Calculated properties

r²SCAN-L gives AgCs5Br4 (space group I4/mmm, tetragonal) an E_form of -1.61 eV atom⁻¹.
DFT (PBEsol) gives MgCdSn2O6 (space group R3) an incompressibility of 167 GPa.
DFT (PBEsol) predicts that SbInTe2 (space group R-3m, rhombohedral) (remark: without LO-TO splitting) has a maximum zone-center phonon frequency (no LO-TO splitting) of 125 cm^-1.
DFT (PBEsol) predicts that RhNiCu (space group P4mm) has an E_form of 0.11 eV atom⁻¹.